Calculated properties

r2SCAN predicts that orthorhombic YRh2Pt3 (No. 65) has an atomic volume of 17.4 Å³ per atom.
r2SCAN predicts that tetragonal La2FeIn8 (No. 123) has an electronic density of states at the Fermi level N(E_F) of 0.34 per eV per atom.
r2SCAN predicts that orthorhombic BaAu3In (No. 63) has an average atomic basin volume of barium from Bader analysis of 25.4 Å^3, an average atomic basin volume of gold from Bader analysis of 27.4 Å^3 and an average atomic basin volume of indium from Bader analysis of 21.1 Å^3.
r²SCAN+rVV10 gives orthorhombic Sr3Au4Sb4 (No. 71) a reflectivity at 450 nm of 43 %, a reflectivity at 550 nm of 44 %, a reflectivity at 633 nm of 44 % and a reflectivity at 650 nm of 44 %.
r2SCAN gives tetragonal Ti4CrAl3 (No. 123) an average atomic basin volume of titanium from Bader analysis of 12.4 Å^3, an average atomic basin volume of chromium from Bader analysis of 16.5 Å^3 and an average atomic basin volume of aluminum from Bader analysis of 19.5 Å^3.
r2SCAN predicts that trigonal TlBiCr2O8 (No. 147) has a m* of holes parallel to the (001) plane of 6.0 m_0 and a hole effective mass along [001] of 2.4 m_0.
r²SCAN+rVV10 predicts that C14H13IN2O3 (P-1) has a splitting of the top two valence bands of 0.04 eV.
r2SCAN predicts that cubic RhPdGe (No. 216) has an unscreened Drude plasma energy of 5.89 eV, a lowest-energy plasmon of 13.87 eV, a plasmonic quality factor −ε_1/ε_2 at 633 nm of 0.15, an absorptance averaged over the solar spectrum in the opaque limit of 42 %, a daylight transmittance of a 10 nm film of 30 % and an avg. Im ε_inter for λ from 800 to 2500 nm of 16.
r²SCAN+U predicts that GeVO2 (C2/m) has a V quadrupolar coupling magnitude of 8.89 MHz, a highest zero-field quadrupole resonance frequency of the V nuclei of 1.83 MHz, a V_zz(O) of 3.98 ×10²¹ V/m², an oxygen electric field gradient (EFG) asymmetry parameter of 0.27, an O quadrupolar coupling magnitude of 2.47 MHz and a highest zero-field quadrupole resonance frequency of the O nuclei of 0.729 MHz.
r2SCAN predicts that orthorhombic Y4Ni3Cu (No. 25) has a real part of the dielectric constant at a wavelength of 633 nm of -4.0 and an ε″(633 nm) of 18.
r²SCAN+rVV10 gives monoclinic C11H14N2O4 (No. 4) a bulk modulus B_0 of 14 GPa.
r2SCAN predicts that tetragonal ZrNi9Zn2 (No. 123) has a magnetic moment at the Zr site of -0.07 μB.